Simulation summary

Crystal, Symmetry, Method, Average electron effective mass [m₀]
Na4BaP2, R-3m, MVS, 0.22